Q: What does r²SCAN give for intermetallic TaNiRuZn (I-4m2, tetragonal)?
A: The number of 3d electrons per zinc atom in filled states is 9.9 and the centroid of the occupied Zn 3d PDOS (E_F = 0) is -7.42 eV.

Task: estimate the r²SCAN result for intermetallic LaCu7Zn5 (Imm2, orthorhombic).
Answer: number of 3d electrons per zinc atom in filled states 10 and centroid of the occupied Zn 3d PDOS (E_F = 0) -7.67 eV

Q: What does r²SCAN give for scandium ruthenium iridium boride (ScRuIr2B) (P4/mmm, tetragonal)?
A: The number of 3d electrons per scandium atom in filled states is 1.7, the centroid of the occupied Sc 3d PDOS (E_F = 0) is -2.50 eV, the number of 4d electrons per ruthenium atom in filled states is 7.3, the centroid of the occupied Ru 4d PDOS (E_F = 0) is -2.42 eV, the number of 5d electrons per iridium atom in filled states is 7.9 and the centroid of the occupied Ir 5d PDOS (E_F = 0) is -3.35 eV.

Q: What does r²SCAN give for Y3Rh2Sn3 (Cmcm)?
A: The number of 5p electrons per tin atom in filled states is 2.9 and the centroid of the occupied Sn 5p PDOS (E_F = 0) is -2.64 eV.

Q: What does r²SCAN give for yttrium germanide (YGe) (Pnma, orthorhombic)?
A: The number of 4d electrons per yttrium atom in filled states is 2.1, the centroid of the occupied Y 4d PDOS (E_F = 0) is -2.12 eV, the number of 4s electrons per germanium atom in filled states is 1.3, the centroid of the occupied Ge 4s PDOS (E_F = 0) is -8.83 eV, the number of 4p electrons per germanium atom in filled states is 2.9 and the centroid of the occupied Ge 4p PDOS (E_F = 0) is -2.83 eV.

Task: estimate the r²SCAN result for potassium cobalt platinum sulfide (K2CoPt2S4) (C2/m, monoclinic).
Answer: number of 3p electrons per potassium atom in filled states 6.0, normalized first moment of the occupied K 3p projected density of states about the VBM -14.79 eV, number of 3d electrons per cobalt atom in filled states 7.7, normalized first moment of the occupied Co 3d projected density of states about the VBM -1.82 eV, number of 5d electrons per platinum atom in filled states 8.7 and normalized first moment of the occupied Pt 5d projected density of states about the VBM -3.42 eV

Q: What does r²SCAN give for yttrium rhodium germanide (Y2RhGe2) (C2/m, monoclinic)?
A: The number of 4p electrons per germanium atom in filled states is 3.0 and the centroid of the occupied Ge 4p PDOS (E_F = 0) is -2.89 eV.

Task: estimate the r²SCAN result for Mg2Rh5GaSi2 (P4/mbm).
Answer: number of 4d electrons per rhodium atom in filled states 8.6, centroid of the occupied Rh 4d PDOS (E_F = 0) -2.98 eV, number of 4s electrons per gallium atom in filled states 1.2, centroid of the occupied Ga 4s PDOS (E_F = 0) -7.41 eV, number of 4p electrons per gallium atom in filled states 2.2 and centroid of the occupied Ga 4p PDOS (E_F = 0) -3.72 eV

Task: estimate the r2SCAN+rVV10 result for Fe(C4H4N8)(SCN)2·2H2O (P-1, triclinic).
Answer: number of 2p electrons per nitrogen atom in filled states 3.0, normalized first moment of the occupied N 2p projected density of states about the VBM -5.88 eV, number of 1s electrons per hydrogen atom in filled states 0.5, normalized first moment of the occupied H 1s projected density of states about the VBM -8.65 eV, number of 3p electrons per sulfur atom in filled states 4.3 and normalized first moment of the occupied S 3p projected density of states about the VBM -2.99 eV

Q: What does r²SCAN give for ZnSnP2O7 (P-1, triclinic)?
A: The number of 3p electrons per phosphorus atom in filled states is 1.1, the normalized first moment of the occupied P 3p projected density of states about the VBM is -6.60 eV, the number of 2p electrons per oxygen atom in filled states is 5.1 and the normalized first moment of the occupied O 2p projected density of states about the VBM is -4.28 eV.

Task: estimate the r2SCAN+rVV10 result for cesium strontium magnesium iodide (Cs2SrMgI6) (Fm-3m, cubic).
Answer: number of 5p electrons per cesium atom in filled states 6.0, normalized first moment of the occupied Cs 5p projected density of states about the VBM -7.55 eV, number of 5p electrons per iodine atom in filled states 5.7 and normalized first moment of the occupied I 5p projected density of states about the VBM -1.25 eV

Task: estimate the r²SCAN result for ScHfRhZn (P4mm).
Answer: number of 3d electrons per scandium atom in filled states 1.9, centroid of the occupied Sc 3d PDOS (E_F = 0) -2.04 eV, number of 5d electrons per hafnium atom in filled states 3.2, centroid of the occupied Hf 5d PDOS (E_F = 0) -2.51 eV, number of 4d electrons per rhodium atom in filled states 8.3 and centroid of the occupied Rh 4d PDOS (E_F = 0) -3.11 eV

Task: estimate the r²SCAN result for intermetallic Y3Pd4Sn4 (Immm, orthorhombic).
Answer: number of 5p electrons per tin atom in filled states 2.9 and centroid of the occupied Sn 5p PDOS (E_F = 0) -2.67 eV

Task: estimate the r²SCAN result for yttrium iron silicide (Y2FeSi2) (C2/m, monoclinic).
Answer: number of 4d electrons per yttrium atom in filled states 2.2, centroid of the occupied Y 4d PDOS (E_F = 0) -2.31 eV, number of 3d electrons per iron atom in filled states 6.8, centroid of the occupied Fe 3d PDOS (E_F = 0) -2.47 eV, number of 3p electrons per silicon atom in filled states 3.1 and centroid of the occupied Si 3p PDOS (E_F = 0) -2.84 eV

Task: estimate the r²SCAN result for silver bismuth zinc fluoride (AgBiZnF6) (P-31c, trigonal).
Answer: number of 4d electrons per silver atom in filled states 10, normalized first moment of the occupied Ag 4d projected density of states about the VBM -0.60 eV, number of 6s electrons per bismuth atom in filled states 1.9, normalized first moment of the occupied Bi 6s projected density of states about the VBM -8.42 eV, number of 6p electrons per bismuth atom in filled states 0.9 and normalized first moment of the occupied Bi 6p projected density of states about the VBM -5.13 eV

Q: What does r2SCAN+rVV10 give for barium lanthanum manganese selenide (BaLa2MnSe5) (I4/mcm, tetragonal)?
A: The number of 5p electrons per barium atom in filled states is 6.0, the normalized first moment of the occupied Ba 5p projected density of states about the VBM is -12.98 eV, the number of 5d electrons per lanthanum atom in filled states is 1.8, the number of 4f electrons per lanthanum atom in filled states is 0.2, the normalized first moment of the occupied La 4f projected density of states about the VBM is -1.51 eV and the number of 3d electrons per manganese atom in filled states is 5.4.

Task: estimate the r²SCAN result for intermetallic YAu2Al (R-3m, rhombohedral).
Answer: number of 4d electrons per yttrium atom in filled states 2.1, centroid of the occupied Y 4d PDOS (E_F = 0) -2.90 eV, number of 5d electrons per gold atom in filled states 9.6, centroid of the occupied Au 5d PDOS (E_F = 0) -5.32 eV, number of 3p electrons per aluminum atom in filled states 2.5 and centroid of the occupied Al 3p PDOS (E_F = 0) -3.40 eV

Q: What does r²SCAN give for barium tin oxide (BaSnO3) (C2/c, monoclinic)?
A: The number of 5p electrons per barium atom in filled states is 5.9, the normalized first moment of the occupied Ba 5p projected density of states about the VBM is -10.46 eV, the number of 5s electrons per tin atom in filled states is 0.7, the normalized first moment of the occupied Sn 5s projected density of states about the VBM is -5.98 eV, the number of 5p electrons per tin atom in filled states is 0.9 and the normalized first moment of the occupied Sn 5p projected density of states about the VBM is -3.35 eV.

Task: estimate the r²SCAN result for Nb4SiC2S (P-6m2, hexagonal).
Answer: number of 3p electrons per sulfur atom in filled states 4.5 and centroid of the occupied S 3p PDOS (E_F = 0) -5.93 eV

Q: What does r2SCAN+rVV10 give for C15H16N2O4S (P-1, triclinic)?
A: The number of 2p electrons per carbon atom in filled states is 2.7, the normalized first moment of the occupied C 2p projected density of states about the VBM is -5.17 eV, the number of 1s electrons per hydrogen atom in filled states is 0.7, the normalized first moment of the occupied H 1s projected density of states about the VBM is -5.38 eV, the number of 2p electrons per oxygen atom in filled states is 4.4 and the normalized first moment of the occupied O 2p projected density of states about the VBM is -4.02 eV.

Task: estimate the r²SCAN result for neptunium rhodium hydride (NpRh3H) (Pm-3m, cubic).
Answer: number of 1s electrons per hydrogen atom in filled states 1.0 and centroid of the occupied H 1s PDOS (E_F = 0) -7.67 eV

Q: What does r²SCAN give for K2SrVB5O12 (P21)?
A: The number of 3p electrons per potassium atom in filled states is 6.0, the normalized first moment of the occupied K 3p projected density of states about the VBM is -11.07 eV, the number of 3d electrons per vanadium atom in filled states is 3.0, the normalized first moment of the occupied V 3d projected density of states about the VBM is -2.46 eV, the number of 2p electrons per boron atom in filled states is 1.1 and the normalized first moment of the occupied B 2p projected density of states about the VBM is -5.11 eV.

Task: estimate the r²SCAN result for intermetallic La5YMg4 (P4/mmm, tetragonal).
Answer: number of 5d electrons per lanthanum atom in filled states 2.7, centroid of the occupied La 5d PDOS (E_F = 0) -1.06 eV, number of 4f electrons per lanthanum atom in filled states 0.1, centroid of the occupied La 4f PDOS (E_F = 0) -0.60 eV, number of 4d electrons per yttrium atom in filled states 1.8 and centroid of the occupied Y 4d PDOS (E_F = 0) -0.78 eV

Q: What does r²SCAN give for neodymium platinum silicide (NdPt2Si2) (P4/nmm, tetragonal)?
A: The number of 5d electrons per neodymium atom in filled states is 2.3, the centroid of the occupied Nd 5d PDOS (E_F = 0) is -2.88 eV, the number of 5d electrons per platinum atom in filled states is 8.9, the centroid of the occupied Pt 5d PDOS (E_F = 0) is -4.40 eV, the number of 3p electrons per silicon atom in filled states is 2.8 and the centroid of the occupied Si 3p PDOS (E_F = 0) is -4.11 eV.

Task: estimate the r2SCAN+rVV10 result for intermetallic Ba2Rh2Ga (R-3m, rhombohedral).
Answer: number of 4p electrons per gallium atom in filled states 2.4 and centroid of the occupied Ga 4p PDOS (E_F = 0) -2.71 eV

Q: What does r²SCAN give for scandium indium sulfide (ScIn3S6) (P2_1/m, monoclinic)?
A: The number of 3d electrons per scandium atom in filled states is 1.6, the number of 5s electrons per indium atom in filled states is 0.9, the normalized first moment of the occupied In 5s projected density of states about the VBM is -6.17 eV, the number of 5p electrons per indium atom in filled states is 1.5, the number of 3p electrons per sulfur atom in filled states is 4.7 and the normalized first moment of the occupied S 3p projected density of states about the VBM is -2.44 eV.

Q: What does r2SCAN+rVV10 give for Tl2GeS3 (C2/m)?
A: The number of 6s electrons per thallium atom in filled states is 1.8, the normalized first moment of the occupied Tl 6s projected density of states about the VBM is -4.25 eV, the number of 6p electrons per thallium atom in filled states is 1.0, the number of 4s electrons per germanium atom in filled states is 1.2, the normalized first moment of the occupied Ge 4s projected density of states about the VBM is -10.22 eV and the number of 4p electrons per germanium atom in filled states is 2.2.

Task: estimate the r2SCAN+rVV10 result for potassium magnesium indium chloride (K3MgIn3Cl8) (R-3m, rhombohedral).
Answer: number of 3p electrons per potassium atom in filled states 6.0, normalized first moment of the occupied K 3p projected density of states about the VBM -12.52 eV, number of 5s electrons per indium atom in filled states 1.9, normalized first moment of the occupied In 5s projected density of states about the VBM -1.96 eV, number of 5p electrons per indium atom in filled states 0.7 and number of 3p electrons per chlorine atom in filled states 5.7

Q: What does r²SCAN give for lanthanum nickel aluminum germanide (La2Ni4AlGe3) (P-4m2, tetragonal)?
A: The number of 3p electrons per aluminum atom in filled states is 2.2, the centroid of the occupied Al 3p PDOS (E_F = 0) is -3.36 eV, the number of 4s electrons per germanium atom in filled states is 1.4, the centroid of the occupied Ge 4s PDOS (E_F = 0) is -8.92 eV, the number of 4p electrons per germanium atom in filled states is 3.1 and the centroid of the occupied Ge 4p PDOS (E_F = 0) is -3.12 eV.

Q: What does r²SCAN give for BaC2O2N2 (R-3c, rhombohedral)?
A: The number of 5p electrons per barium atom in filled states is 6.0, the normalized first moment of the occupied Ba 5p projected density of states about the VBM is -10.31 eV, the number of 2p electrons per carbon atom in filled states is 1.8, the normalized first moment of the occupied C 2p projected density of states about the VBM is -5.71 eV, the number of 2p electrons per oxygen atom in filled states is 4.9 and the normalized first moment of the occupied O 2p projected density of states about the VBM is -2.54 eV.

Q: What does r2SCAN+rVV10 give for UOICl (R3m)?
A: The number of 6d electrons per uranium atom in filled states is 1.6, the normalized first moment of the occupied U 6d projected density of states about the VBM is -4.49 eV, the number of 5f electrons per uranium atom in filled states is 2.8, the normalized first moment of the occupied U 5f projected density of states about the VBM is -1.04 eV, the number of 2p electrons per oxygen atom in filled states is 4.6 and the normalized first moment of the occupied O 2p projected density of states about the VBM is -4.41 eV.

Q: What does r²SCAN give for gadolinium yttrium ruthenium silicide (GdYRu2Si4) (Pm, monoclinic)?
A: The number of 4d electrons per ruthenium atom in filled states is 7.6, the centroid of the occupied Ru 4d PDOS (E_F = 0) is -2.92 eV, the number of 3p electrons per silicon atom in filled states is 2.8 and the centroid of the occupied Si 3p PDOS (E_F = 0) is -3.77 eV.